Simulation summary

Formula; Symmetry; Method; Result
Zn2Au3Cu4; P-1; r2SCAN; "EFG Vzz (Zn) 2.09 ×10²¹ V/m²; (Vxx − Vyy)/Vzz at the Zn site 0.27; magnitude of the Zn quadrupole coupling constant 6.16 MHz; highest pure quadrupole resonance frequency of zinc 1.82 MHz"
ZnMgSe2; Pmn2_1; r2SCAN+rVV10 shifted to the HSE06 gap; "photon energy hν at the 1 per micron onset of direct absorption 3.03 eV; calculated onset energy in excess of the band gap Eg 0.05 eV; photon energy hν at the 10 per micron onset of direct absorption 4.02 eV; optical absorption coefficient for vertical transitions at a wavelength of 589 nm 0.00 per μm; photovoltaic efficiency limit of a 0.5 μm film from direct optical transitions 4.2 %"
Ti3InN2; P6_3/mmc; r2SCAN; "lightness in the CIE L*a*b* color space 80; CIE a* 2; b* value 1; CIELAB chroma C* 3"
SnInAgS4; Imma; r2SCAN; "elastic constant C44 34.7 GPa; elastic constant C55 38.1 GPa; elastic constant C66 12.8 GPa"
AuAg4O4; I4/m; r2SCAN; "lightness in the CIE L*a*b* color space 59; CIE a* 1; b* value -9; CIELAB chroma C* 9"
Pd3SrO4; Pm-3n; r2SCAN; "reflectivity at 450 nm 38 %; reflectivity at 550 nm 31 %; reflectivity at 633 nm 42 %; reflectivity at 650 nm 46 %"
MgCo2Sn4; R-3m; r2SCAN; "real part of the dielectric function at 633 nm 2.3; imaginary part of the dielectric function at 633 nm 14"
C16H14BaO8; C2/c; r2SCAN+rVV10; conduction-band effective mass 16.00 mₑ
BiZnIr; I4/mmm; r2SCAN; "reflectivity at 450 nm 54 %; reflectivity at 550 nm 58 %; reflectivity at 633 nm 61 %; reflectivity at 650 nm 60 %"
C11H15N3O4S; P-1; r2SCAN+rVV10; energy separation between the two highest valence bands 0.01 eV
Y13Gd3O24; C2; r2SCAN; "calculated dE_g^dir/d ln V -2.87 eV; logarithmic derivative of the magnetic moment with respect to volume 0.02; modulus of hydrostatic compression 147 GPa"
Zn10Au3Ag3; P-62m; r2SCAN; calculated band gap Eg 0.00 eV
Cu2La2AsO2Se; P4mm; r2SCAN; "magnitude of the As quadrupole coupling constant 100 MHz; highest pure quadrupole resonance frequency of arsenic 50.2 MHz; EFG Vzz (O) 0.77 ×10²¹ V/m²; (Vxx − Vyy)/Vzz at the O site 0.10; magnitude of the O quadrupole coupling constant 0.478 MHz; highest pure quadrupole resonance frequency of oxygen 0.143 MHz"
ZrTi3Rh6; P21/m; r2SCAN; "average net Bader charge per Zr atom 1.67 e; average net Bader charge per Ti atom 1.50 e; average net Bader charge per Rh atom -1.03 e"
CuY4C2S; P-6m2; r2SCAN; "average net Bader charge per Y atom 1.79 e; average net Bader charge per Cu atom -1.11 e; average net Bader charge per C atom -2.28 e; average net Bader charge per S atom -1.47 e"
La2MgAu4Sn; P-3m1; r2SCAN; product of resistivity and electron mean free path along the least favourable axis 19.3 ×10⁻¹⁶ Ω m²